Simulation summary

ScB₃N₄ (Amm2), Imm2-type ordering
functional: HSE06
ρ_calc: 3.423 g/cm3
mean NN distance: 1.582 Å
cell parameter a: 2.640 Å
b: 7.069 Å
lattice parameter c: 6.936 Å

InGa₄AlAs₆ (Pmm2)
functional: HSE06
ρ_calc: 5.071 g/cm3
mean NN distance: 2.477 Å
cell parameter a: 4.061 Å
b: 4.064 Å
lattice parameter c: 17.27 Å
average As-site bond length (4 nearest neighbors): 2.490 Å

Pb₃Si₄C₃ (R3m)
functional: r2SCAN
ρ_calc: 6.360 g/cm3
mean NN distance: 2.071 Å
cell parameter a: 3.573 Å
lattice parameter c: 54.54 Å
mean first-shell distance at the Pb site: 2.636 Å

Nb₈Ru₃Zn (P4/mmm)
functional: PBEsol
ρ_calc: 9.488 g/cm3
mean NN distance: 2.741 Å
cell parameter a: 3.217 Å
lattice parameter c: 18.80 Å
mean first-shell distance at the Nb site: 2.944 Å

Pb₂HfSe₄ (I4/mmm)
functional: HSE06
ρ_calc: 7.504 g/cm3
mean NN distance: 2.669 Å
cell parameter a: 5.119 Å
lattice parameter c: 15.35 Å
average Pb-site bond length (9 nearest neighbors): 3.432 Å

Sc₂O₃ (R3̄)
functional: PBEsol
ρ_calc: 3.753 g/cm3
mean NN distance: 2.055 Å
cell parameter a: 5.371 Å
lattice parameter c: 14.65 Å
closest interatomic contact involving scandium: 2.040 Å
experimental value: Sc2O3 (cubic, Ia-3): density 3860 kg/m³

YRu₂Cu₃ (P6/mmm)
functional: r2SCAN
ρ_calc: 8.757 g/cm3
mean NN distance: 2.576 Å
cell parameter a: 4.958 Å
lattice parameter c: 4.290 Å
average Cu-site bond length (8 nearest neighbors): 2.529 Å

Ta₄Ir (I4/m)
functional: r2SCAN
ρ_calc: 17.79 g/cm3
mean NN distance: 2.798 Å
cell parameter a: 7.175 Å
lattice parameter c: 3.321 Å
average Ir-site bond length (14 nearest neighbors): 2.994 Å

ZrMo2Mn (F-43m)
functional: PBEsol
ρ_calc: 9.185 g/cm3
mean NN distance: 2.708 Å
cell parameter a: 6.253 Å
average Zr-site bond length (8 nearest neighbors): 2.708 Å

CoPd4Sn5 (P4/mmm)
functional: PBEsol
ρ_calc: 10.24 g/cm3
mean NN distance: 2.813 Å
cell parameter a: 3.225 Å
lattice parameter c: 16.81 Å
mean first-shell distance at the Sn site: 2.923 Å

MgZnGeO₄ (Cm)
functional: r2SCAN
ρ_calc: 4.822 g/cm3
mean NN distance: 1.887 Å
cell parameter a: 10.96 Å
b: 3.052 Å
lattice parameter c: 4.972 Å
∠(a, c) of the conventional cell: 110.5 °

AlBiO₃ (P3̄m1)
functional: r2SCAN
ρ_calc: 7.596 g/cm3
mean NN distance: 2.136 Å
cell parameter a: 3.329 Å
lattice parameter c: 12.94 Å
average Al-site bond length (4 nearest neighbors): 1.966 Å
experimental value: AlBiO3 (perovskite, R3c): density 8.201 g/cm³ (from unit-cell volume)

Rb₂BaIrO₄ (P4̄m2)
functional: HSE06
ρ_calc: 6.150 g/cm3
mean NN distance: 2.263 Å
cell parameter a: 6.493 Å
lattice parameter c: 7.231 Å
mean first-shell distance at the Rb site: 2.861 Å

CsCN (R3m)
functional: HSE06
ρ_calc: 3.361 g/cm3
mean NN distance: 1.867 Å
cell parameter a: 5.870 Å
lattice parameter c: 7.895 Å
average Cs-site bond length (8 nearest neighbors): 3.441 Å
experimental value: CsCN (Pm-3m): density 3.34 g/cm³

Ca4PbSeI2 (P2/m)
functional: r2SCAN
ρ_calc: 4.326 g/cm3
mean NN distance: 3.118 Å
cell parameter a: 7.781 Å
b: 4.566 Å
lattice parameter c: 8.005 Å
∠(a, c) of the conventional cell: 109.1 °

PbSnZn₂Te₄ (P3m1)
functional: HSE06
ρ_calc: 5.512 g/cm3
mean NN distance: 2.803 Å
cell parameter a: 4.375 Å
lattice parameter c: 17.58 Å
average Sn-site bond length (4 nearest neighbors): 3.123 Å

Cu3Au-type VPt₃, under biaxial strain of +3% in the (001) plane
functional: PBEsol
ρ_calc: 17.78 g/cm3
mean NN distance: 2.733 Å
d_min(V–first shell): 2.733 Å
distance from vanadium to the furthest atom in its first coordination sphere: 2.817 Å
relative change in the (001) interplanar spacing: -3.253 %

Mg₂HfAsO₆ (R3)
functional: r2SCAN
ρ_calc: 6.098 g/cm3
mean NN distance: 1.972 Å
cell parameter a: 5.171 Å
lattice parameter c: 14.04 Å
average As-site bond length (6 nearest neighbors): 2.018 Å

VCoGe (P4̄3m)
functional: r2SCAN
ρ_calc: 7.152 g/cm3
mean NN distance: 2.349 Å
cell parameter a: 5.534 Å

W₂ZnC (R3̄m)
functional: r2SCAN
ρ_calc: 14.22 g/cm3
mean NN distance: 2.298 Å
cell parameter a: 2.903 Å
lattice parameter c: 21.37 Å
average W-site bond length (3 nearest neighbors): 2.128 Å

Ni2MnSb (Pm-3m), -3.6% biaxial strain in the (001) plane
functional: PBEsol
ρ_calc: 8.984 g/cm3
mean NN distance: 2.518 Å
d_min(Ni–first shell): 2.423 Å
distance from nickel to the furthest atom in its first coordination sphere: 2.945 Å
relative change in the (001) interplanar spacing: 5.872 %

BaPtSn (P2₁3)
functional: r2SCAN
ρ_calc: 8.204 g/cm3
mean NN distance: 2.828 Å
cell parameter a: 7.148 Å
average Sn-site bond length (3 nearest neighbors): 2.593 Å

PbMgSe₂ (C2/m)
functional: r2SCAN
ρ_calc: 6.449 g/cm3
mean NN distance: 2.846 Å
cell parameter a: 13.63 Å
b: 4.106 Å
lattice parameter c: 7.297 Å
∠(a, c) of the conventional cell: 100.8 °

Pt₄Ag₃ (R3)
functional: r2SCAN
ρ_calc: 16.32 g/cm3
mean NN distance: 2.743 Å
cell parameter a: 7.484 Å
lattice parameter c: 6.946 Å
average Ag-site bond length (12 nearest neighbors): 2.842 Å

Pr₂SeH₄ (R3̄m)
functional: PBEsol
ρ_calc: 6.507 g/cm3
mean NN distance: 2.362 Å
cell parameter a: 3.862 Å
lattice parameter c: 21.63 Å
average Pr-site bond length (7 nearest neighbors): 2.332 Å

ScCu₅ (F4̄3m)
functional: r2SCAN
ρ_calc: 7.612 g/cm3
mean NN distance: 2.539 Å
cell parameter a: 6.815 Å
average Sc-site bond length (16 nearest neighbors): 2.858 Å

Cd₇Cu (Fmmm)
functional: PBEsol
ρ_calc: 9.022 g/cm3
mean NN distance: 2.901 Å
cell parameter a: 5.793 Å
b: 8.360 Å
lattice parameter c: 12.93 Å
average Cd-site bond length (12 nearest neighbors): 3.042 Å

NaBiTi2O6 (P4mm)
functional: PBEsol
ρ_calc: 5.750 g/cm3
mean NN distance: 1.958 Å
cell parameter a: 5.407 Å
lattice parameter c: 4.185 Å
average Ti-site bond length (6 nearest neighbors): 2.001 Å
experimental value: Na0.5Bi0.5TiO3 (alloy, rhombohedral perovskite, R3c): density 6.01 g/cm³ (ceramic, X-ray density, powder XRD Rietveld)

Mg₄Pt₃Hg (P4/mmm)
functional: r2SCAN
ρ_calc: 11.11 g/cm3
mean NN distance: 2.760 Å
cell parameter a: 4.298 Å
lattice parameter c: 7.142 Å
average Hg-site bond length (12 nearest neighbors): 2.923 Å

CS₂ (P6₃/mmc)
functional: r²SCAN+rVV10
ρ_calc: 3.057 g/cm3
mean NN distance: 2.139 Å
cell parameter a: 2.795 Å
lattice parameter c: 12.22 Å
closest interatomic contact involving carbon: 2.139 Å
experimental value: CS2 (Cmce): density 1.554 g/cm³

Ga₂AsTe (P6₃/mmc)
functional: PBEsol
ρ_calc: 6.655 g/cm3
mean NN distance: 2.715 Å
cell parameter a: 3.868 Å
lattice parameter c: 13.17 Å
average Ga-site bond length (6 nearest neighbors): 2.780 Å

Pb₂Cd₅SeTe₆ (R3m)
functional: PBEsol
ρ_calc: 7.696 g/cm3
mean NN distance: 3.014 Å
cell parameter a: 4.292 Å
lattice parameter c: 73.89 Å
average Cd-site bond length (6 nearest neighbors): 3.000 Å